Ag₁₅In₄Sb (space group #123), neutral Ag vacancy (site 4 of 6), 40-atom cell, μ_i = μ_i(pure element) by r2SCAN => energy of formation 0.66 eV